DFT results

## BaPdZn2 (R-3m), +3.6% biaxial strain in the (0001) plane, other dimensions held
optB88-vdW results
remark: without LO-TO splitting
highest-frequency Γ mode without LO–TO splitting: 168 cm⁻¹

## V₂SiMoC₄ (P3m1, No. 156), (0001) biaxial strain, ε = -0.5%
PET-MAD-S 1.6 (machine-learned potential) results
remark: without LO-TO splitting
highest-frequency Γ mode without LO–TO splitting: 784 cm⁻¹